RbLu(SeO4)2 (P-3, #147) by r2SCAN => Bader volume averaged over Rb sites 27.7 Å3, Bader volume averaged over Lu sites 12.0 Å3, Bader volume averaged over Se sites 8.5 Å3, Bader volume averaged over O sites 18.1 Å3
CsTlPuCl6 (Cc, #9) by r2SCAN+U => Bader volume averaged over Cs sites 37.7 Å3, Bader volume averaged over Tl sites 35.4 Å3, Bader volume averaged over Pu sites 17.8 Å3, Bader volume averaged over Cl sites 33.3 Å3
Sr2Mg12Ag5 (R-3m, #166) by r2SCAN => Bader volume averaged over Sr sites 23.0 Å3, Bader volume averaged over Mg sites 13.6 Å3, Bader volume averaged over Ag sites 45.8 Å3
MgSnGeBr6 (P42nm, #102) by r2SCAN+rVV10 => Bader volume averaged over Mg sites 6.1 Å3, Bader volume averaged over Sn sites 23.1 Å3, Bader volume averaged over Ge sites 17.8 Å3, Bader volume averaged over Br sites 38.1 Å3
CuMnCl5 (C2/c, #15) by r2SCAN+U+rVV10 => Bader volume averaged over Cu sites 11.9 Å3, Bader volume averaged over Mn sites 9.4 Å3, Bader volume averaged over Cl sites 27.4 Å3
NiAuO2 (R-3m, #166) by r2SCAN+U => Bader volume averaged over Ni sites 7.9 Å3, Bader volume averaged over Au sites 17.9 Å3, Bader volume averaged over O sites 10.2 Å3
RbHgRhF6 (P312, #149) by r2SCAN => Bader volume averaged over Rb sites 27.4 Å3, Bader volume averaged over Hg sites 20.1 Å3, Bader volume averaged over Rh sites 12.0 Å3, Bader volume averaged over F sites 15.9 Å3
ZrMnAl (Imma, #74) by r2SCAN => Bader volume averaged over Zr sites 17.0 Å3, Bader volume averaged over Mn sites 18.5 Å3, Bader volume averaged over Al sites 16.6 Å3